{"compound": "gas-phase dissociation SbH2(NEt2)⁺ → SbH(NEt2)⁺ + H", "method": "ωB97M-V//ωB97X-D3(BJ)", "remark": "not checked against measurements; the ion is at best metastable", "dissociation energy at 0 K [eV]": 1.85}
{"compound": "gas-phase dissociation NbCl5(py)⁺ → NbCl5 + pyridine⁺", "system": "py: pyridine", "method": "ωB97M-V//ωB97X-D3(BJ)", "remark": "not checked against measurements", "dissociation energy at 0 K [eV]": 0.87}
{"compound": "gas-phase dissociation CoCl2(thf)⁻ (in loosely held pieces) → CoCl(thf) + Cl⁻", "system": "thf: tetrahydrofuran", "method": "ωB97M-V//ωB97X-D3(BJ)", "remark": "not checked against measurements", "dissociation energy at 0 K [eV]": 2.06}
{"compound": "gas-phase dissociation FeCp(SiH3)(CO)⁺ (rearranged) → Fe(SiH3)(CO)⁺ (rearranged) + Cp", "method": "ωB97M-V//ωB97X-D3(BJ)", "remark": "not checked against measurements; a ground state's spin is unsure; spin-contaminated", "dissociation energy at 0 K [eV]": 3.87}
{"compound": "gas-phase dissociation PMe2(NiPr2)⁺ → PMe2⁺ + NiPr2", "method": "ωB97M-V//ωB97X-D3(BJ)", "remark": "not checked against measurements", "dissociation energy at 0 K [eV]": 3.69}
{"compound": "gas-phase dissociation LaCp2H⁻ → LaCp2 + H⁻", "method": "ωB97M-V//ωB97X-D3(BJ)", "remark": "not checked against measurements", "dissociation energy at 0 K [eV]": 2.64}
{"compound": "gas-phase dissociation SbCl3(PMe3)⁻ → SbCl2(PMe3)⁻ + Cl", "method": "ωB97M-V//ωB97X-D3(BJ)", "remark": "not checked against measurements", "dissociation energy at 0 K [eV]": 2.74}
{"compound": "the gas-phase dissociation NbF4(NEtMe)⁺ → NbF4⁺ + NEtMe", "method": "ωB97M-V//ωB97X-D3(BJ)", "remark": "not checked against measurements; the ion is at best metastable", "dissociation energy at 0 K [eV]": 2.50}
{"compound": "gas-phase dissociation NbF4(OtBu)⁻ → NbF4 + OtBu⁻", "method": "ωB97M-V//ωB97X-D3(BJ)", "remark": "not checked against measurements", "dissociation energy at 0 K [eV]": 3.76}
{"compound": "gas-phase dissociation CoH(cod)⁺ (rearranged) → Co(cod)⁺ + H", "system": "cod: 1,5-cyclooctadiene", "method": "ωB97M-V//ωB97X-D3(BJ)", "remark": "not checked against measurements; the double hybrid and the other functionals disagree; a ground state's spin is unsure; spin-contaminated", "dissociation energy at 0 K [eV]": 1.60}
{"compound": "the gas-phase dissociation MnCp(CO)(N2)⁺ → MnCp(CO)⁺ + N2", "method": "ωB97M-V//ωB97X-D3(BJ)", "remark": "not checked against measurements; a ground state's spin is unsure", "dissociation energy at 0 K [eV]": 0.21}
{"compound": "the gas-phase dissociation Se(NH2)(OtBu)⁻ → Se(NH2)⁻ + OtBu", "method": "ωB97M-V//ωB97X-D3(BJ)", "remark": "not checked against measurements", "dissociation energy at 0 K [eV]": 1.17}
{"compound": "gas-phase dissociation VO(OEt)3⁻ → V(OEt)3 + O⁻", "method": "ωB97M-V//ωB97X-D3(BJ)", "remark": "not checked against measurements", "dissociation energy at 0 K [eV]": 5.98}
{"compound": "gas-phase dissociation MoCl5(hmds)⁻ → MoCl5⁻ + hmds", "system": "hmds: bis(trimethylsilyl)amido", "method": "ωB97M-V//ωB97X-D3(BJ)", "remark": "not checked against measurements; far from the other functionals; the double hybrid and the other functionals disagree", "dissociation energy at 0 K [eV]": 1.39}
{"compound": "gas-phase dissociation GaMe3(py)⁺ → GaMe2(py) + CH3⁺", "system": "py: pyridine", "method": "ωB97M-V//ωB97X-D3(BJ)", "remark": "not checked against measurements", "dissociation energy at 0 K [eV]": 5.40}
{"compound": "gas-phase dissociation As(NMe2)2⁺ → As(NMe2) + NMe2⁺ (rearranged)", "method": "ωB97M-V//ωB97X-D3(BJ)", "remark": "not checked against measurements; a ground state's spin is unsure", "dissociation energy at 0 K [eV]": 2.25}
{"compound": "gas-phase dissociation In(allyl)Me2⁻ → InMe2⁻ + allyl", "method": "ωB97M-V//ωB97X-D3(BJ)", "remark": "not checked against measurements", "dissociation energy at 0 K [eV]": 1.32}
{"compound": "the gas-phase dissociation AsCl2(OiPr)⁻ → AsCl2⁻ + OiPr", "method": "ωB97M-V//ωB97X-D3(BJ)", "remark": "not checked against measurements; a ground state's spin is unsure", "dissociation energy at 0 K [eV]": 2.82}
{"compound": "gas-phase dissociation SeMe(OtBu)⁻ → Se(OtBu) + CH3⁻", "method": "ωB97M-V//ωB97X-D3(BJ)", "remark": "not checked against measurements", "dissociation energy at 0 K [eV]": 2.80}
{"compound": "gas-phase dissociation SbCl3(SMe2)⁺ (in loosely held pieces) → SbCl2(SMe2) + Cl⁺", "method": "ωB97M-V//ωB97X-D3(BJ)", "remark": "not checked against measurements", "dissociation energy at 0 K [eV]": 8.05}